First-principles data

According to r²SCAN+rVV10, the reaction GeH4(g) + NH2* → NH(GeH3)* + H2(g) (exchange with a surface group; the molecule's Ge atom gives one of its own H atoms to the leaving group, and takes the surface's) at a surface Al atom on otherwise clean AlN(10-10) surface (neighbouring N atom carrying H, lateral cell area 1.23 nm²) (remark: the reference surface relaxed to a lower form; the surface rearranged as it relaxed) has a length of the new Ge-N bond in the product of 1.82 Å and a length of the new Ge-H bond in the product of 1.53 Å.